Simulation summary

With PBEsol, we obtain for Hf₃Mn₂Pd (101) (P4/mmm, no. 123) (9.0 Å film) a surface energy σ of 2.4 J/m².
Calculations on FePd₂Ni₆ (010) (C2/m, no. 12) (3.6 Å film) with MACE-MPA-0 (machine-learned potential) yield a surface energy σ of 1.9 J/m².
With PET-OMat-S (machine-learned potential), we obtain for WRhPt (110) (I4mm, no. 107) (11.7 Å film) a surface energy σ of 2.6 J/m².
Calculations on Mg₂CdHgSe₄ (010) (Cm, no. 8) (6.4 Å film) with PET-OMat-S (machine-learned potential) yield a surface energy σ of 0.3 J/m².